DFT results

Calculations on Sc3In2GaN6 in P3m1 with PBEsol0 (remark: doubtful: it includes the strain energy of another functional's geometry) yield a mixing enthalpy with respect to P3m1 ScInN2 and P3m1 ScGaN2 of 15.72 meV atom⁻¹. Calculations on Sc3InGa2N6 in P3m1 with PBEsol0 (remark: doubtful: it includes the strain energy of another functional's geometry) yield a mixing enthalpy with respect to P3m1 ScInN2 and P3m1 ScGaN2 of 21.21 meV atom⁻¹.